DFT results

At the r2SCAN+rVV10 level, ScIn3S6 (I41md) shows a ρ$_{calc}$ of 4.13 g/cm³ and a cohesive energy E$_c$ of 4.17 eV per atom.

At the r2SCAN level, TaV$_4$Mn (F$\bar{4}$3m) shows a ρ$_{calc}$ of 8.44 g/cm³, an energy relative to competing phases of 197 meV per atom, a cohesive energy E$_c$ of 4.92 eV per atom and a D(E$_F$) of 0.58 per eV per atom.

At the r2SCAN level, MgCdSi (Pm) shows a ρ$_{calc}$ of 4.32 g/cm³, an energy relative to competing phases of 75 meV per atom, a cohesive energy E$_c$ of 2.51 eV per atom and a D(E$_F$) of 0.15 per eV per atom.

According to r2SCAN, Y$_2$AgCuO$_4$ (P$\bar{4}$m2) has a ρ$_{calc}$ of 6.48 g/cm³, an energy relative to competing phases of 80 meV per atom, a cohesive energy E$_c$ of 5.83 eV per atom and a D(E$_F$) of 0.09 per eV per atom.

At the r2SCAN+rVV10 level, YReNSeF$_2$ (C2/m) shows a ρ$_{calc}$ of 6.74 g/cm³, an energy relative to competing phases of 84 meV per atom and a cohesive energy E$_c$ of 5.93 eV per atom.

At the r2SCAN+rVV10 level, Ti$_3$PtP$_2$ (Imm2) shows a ρ$_{calc}$ of 7.70 g/cm³, an energy relative to competing phases of 148 meV per atom, a cohesive energy E$_c$ of 5.75 eV per atom and a D(E$_F$) of 0.64 per eV per atom.

At the r2SCAN level, In3C (Pm-3m) shows a ρ$_{calc}$ of 5.48 g/cm³, an energy relative to competing phases of 1126 meV per atom, a cohesive energy E$_c$ of 2.58 eV per atom and a D(E$_F$) of 0.52 per eV per atom.

According to r2SCAN, Mg$_3$BeO$_4$ (Pca2$_1$) has a ρ$_{calc}$ of 3.40 g/cm³, an energy relative to competing phases of 72 meV per atom and a cohesive energy E$_c$ of 5.44 eV per atom.